Computed values

Q: What does HSE06 (relaxed in HSE06) + transition-state theory with r²SCAN prefactors give for V_O in a-In-Zn-O (In:Zn = 1:2) (mean over samples) (remark: a learned potential made the glass; not checked against measurements)?
A: The activation energy of the defect's diffusivity at charge +2, 100 to 400 °C is 1.18 eV.

Q: What does PBE0-D3(BJ)//ωB97X-D3(BJ) give for the electron-induced heterolytic cleavage CoOBr2 → CoBr2⁺ + O⁻ in the gas phase (remark: not checked against measurements; a ground state's spin is unsure)?
A: The thermochemical threshold at 0 K is 10.35 eV.

Task: estimate the rev-vdW-DF2 result for a 6-atom Pd nanocluster on the CH3-capped Si(111) surface, one CH3 per top Si atom (lowest form found, unreacted with the surface) (remark: the same calculation in r2SCAN+rVV10 missed its lab check; may include a change of the surface itself; an atom lies within the surface; a much lower form may have been missed; rests on an intact structure that is metastable against reacting with the surface).
Answer: energy to split into supported clusters of 4 and 2 atoms 2.40 eV

Task: estimate the dielectric-dependent range-separated hybrid r²SCAN result for V on Mo (substitutional) in a freestanding 2H-MoS2 monolayer (remark: such values missed their lab check).
Answer: ε(+/0) − Ev 0.19 eV, Ec − ε(+/0) 2.57 eV, vacuum-referenced (+1/0) charge transition level -6.47 eV, ε(0/−) − Ev 1.05 eV, Ec − ε(0/−) 1.70 eV and vacuum-referenced (0/-1) charge transition level -5.61 eV

Q: What does r²SCAN give for a Zn atom (bonded to 4 O at 1.94 to 2.08 Å) in amorphous In-Zn oxide (In:Zn = 1:3) (defect-free, quenched sample 1) (remark: such values missed their lab check; a learned potential made the glass)?
A: The C_Q(⁶⁷Zn) is 29.8 MHz and the EFG asymmetry parameter η is 0.66.

Q: What does rev-vdW-DF2 give for the reaction Al(C2H5)2(dmap)* → Al(C2H5)2* + dmap* on Al/Ni-terminated NiAl(110) (dmap: 1-dimethylamino-2-propoxide) (remark: this method puts whole depositions too far uphill)?
A: The ΔE_rxn (species adsorbed separately) is 0.48 eV.

Q: What does r²SCAN give for an O atom (bonded to 4 Zn; 3.62 Å from the defect) at interstitial H (charge -1; as a hydroxyl; nearest metals Zn at 2.4 Å, Zn at 2.4 Å, Zn at 2.6 Å, Zn at 2.7 Å and In at 2.7 Å) in a-In–Ga–Zn–O with cation ratio In:Ga:Zn = 1:3:6 (remark: not checked against measurements; a learned potential made the glass; it may ionize in a larger cell; metals trap two of the electrons, and in HSE06 such forms are almost never as stable as charge +1; without the cell's charged background, about 0.2 eV higher per unit of positive charge; with the core hole its sign may differ)?
A: The initial-state O 1s core-level binding energy shift relative to the O average in the defect-free film is -0.06 eV and the defect-induced initial-state shift in the O 1s binding energy of the same atom is -0.02 eV.

Task: estimate the r²SCAN on r²SCAN+rVV10 geometries result for 2H-WS2 (space group P63/mmc) with As replacing 1.56% of the S atoms (5.7×10²⁰ cm⁻³) (bulk layered crystal, periodic array of neutral dopants, at the undoped r2SCAN+rVV10 lattice, no spin-orbit coupling) (remark: the same calculation in HSE06 missed its lab check).
Answer: calculated Eg(charged) − Eg(neutral) for the undoped host with as many holes in jellium 0.007 eV, optical mass m_opt with the acceptors replaced by host atoms and jellium at the same hole count 0.767 m_0 and bare plasma frequency ωp of the pristine host at equal hole density in a uniform neutralising background 1.02 eV

Task: estimate the PBEsol + Kubo-Greenwood result for Ge randomly substituted for Si in NiSi (Pnma) (6.2 per 100 lattice sites, or 12% of the Si sites, atoms at rest, averaged over directions) (remark: not checked against measurements; the extrapolation to zero broadening is over 20% unsure; may be somewhat high, as the method gives the perfect crystal a resistivity too).
Answer: residual resistivity ρ0 3.4 μΩ·cm and residual electrical resistivity normalized by defect concentration 0.54 μΩ cm per % of sites

Q: What does ωB97M-V/SMD//B3LYP-D4 give for the cleavage of the In–O bond by aqueous HF2⁻ in the InF2(H2O)-OIn(OH)2(H2O) cluster model of In2O3 (3 further explicit waters, etchant at 1 mol/L, a path on which the metal first binds the new group) (remark: this method missed its lab check; the metal has fewer neighbors than in many solids, so may react far more easily than its film; the metal may hold too few waters; ωB97M-V's barriers on metals are below measured ones; forms with a further bridge, which can be much lower, were left out)?
A: The gas-phase electronic energy term in the Gibbs free energy barrier ΔG‡ at 25 °C is -15.4 kJ/mol, the implicit solvation contribution to the free energy barrier at 25 °C is 60.5 kJ/mol, the ΔZPE term of the free-energy barrier ΔG‡ at 25 °C is 0.8 kJ/mol, the thermal enthalpy term in the activation free energy at 25 °C is -4.4 kJ/mol and the entropy term (-TΔS) of the free energy barrier at 25 °C is 8.9 kJ/mol.

Q: What does optB88-vdW//rev-vdW-DF2 give for the reaction Ru(OH)* + H* → Ru* + H2O* on Ru(10-15) (remark: the same calculation in rev-vdW-DF2 missed its lab check; the saddle is only one stage's, and another may be higher; DFT didn't follow the whole path)?
A: The activation barrier with respect to the separately adsorbed reactants is 1.43 eV.

Q: What does LAK on r²SCAN geometries give for an O atom (bonded to 1 In, 1 Ga and 1 Zn; 3.39 Å from the defect) at interstitial H (charge -1; as a hydroxyl; nearest metals In at 2.6 Å, Zn at 2.6 Å, Ga at 2.7 Å, In at 2.7 Å and In at 2.7 Å) in amorphous-phase InGaZnO4 (remark: such values missed their lab check; a learned potential made the glass; metals trap two of the electrons, and in HSE06 such forms are almost never as stable as charge +1)?
A: The ¹⁷O quadrupolar coupling constant C_Q is 4.68 MHz.

Q: What does LAK + Landauer transport give for the asymmetric Σ3 [1-10] tilt grain boundary with (552)/(112) boundary planes in fcc Al (remark: the same calculation in r2SCAN missed its lab check)?
A: The resistance-area product is 0.221 fΩ m², the electron reflection coefficient R (mean), (552) side incidence is 22.1 %, the electron reflection coefficient R (mean), (112) side incidence is 24.2 % and the Landauer conductance per unit area is 1.052 ×10¹⁵ S/m².

Q: What does HSE06 give for interstitial H next to interstitial H in α-quartz SiO2 (P3221) (charge -1, spin 1/2, about C2 symmetry, nucleus: H with 1 H at 1.39 Å and 1 Si at 1.63 Å, part of the defect and with the most spin, mean of 2 alike) (remark: this charge is never the stable one)?
A: The ¹H HFC Axx (principal value of smallest magnitude) is 657 MHz, the ¹H A-tensor principal component of second-largest magnitude is 658 MHz and the ¹H HFC Azz (principal value of largest magnitude) is 678 MHz.

Task: estimate the r²SCAN result for polar orthorhombic (Pca21) ZrO2 with Ba on 3.12% of the cation sites and compensating vacancies on 1.56% of the O sites ((111) film at +1% biaxial strain, one quasi-random Zr31BaO63 cell) (remark: not checked against measurements).
Answer: a lattice parameter 5.331 angstrom, b-axis lattice parameter 5.095 angstrom and c 5.139 angstrom

Task: estimate the DLPNO-CCSD(T)/CBS//B3LYP-D4 plus ωB97M-V/SMD solvation result for the wet-etch step in which NH3 in water breaks the Si-F bond of SiF3-F (3 further explicit waters, etchant at 1 mol/L, associative path) (remark: this method missed its lab check).
Answer: Gibbs energy of activation at 25 °C taken as the largest increase from the reactants or any preceding minimum 82.8 kJ/mol and log10 k (Eyring, per bond, k in s⁻¹, 25 °C, 1 M etchant) -1.7